Rb2TeBr3Cl3 [Fmm2] by DFT (LDA) (remark: doubtful: the cell and its end members may not have kept one structure) → mixing energy relative to Rb₂TeCl₆ and Rb₂TeBr₆ in the Fm3̄m structure 5.140 meV atom⁻¹
Rb₂TeBr₅Cl [I4mm, tetragonal] by DFT (LDA) (remark: doubtful: the cell and its end members may not have kept one structure) → mixing energy relative to Rb₂TeCl₆ and Rb₂TeBr₆ in the Fm3̄m structure 3.176 meV atom⁻¹